{"formula": "Si occupying one C site near the interface between (1-100)-oriented 4H-SiC and its SiO2 overlayer", "case": "4-fold Si-coordinated site in 4H-SiC, 2.1 Å away from interface 2", "xc": "HISS", "remark": "one site in one model; a metastable level in HSE06; the same calculation in HSE06 missed its lab check", "(+1/0) charge transition level above the VBM of 4H-SiC [eV]": 0.54}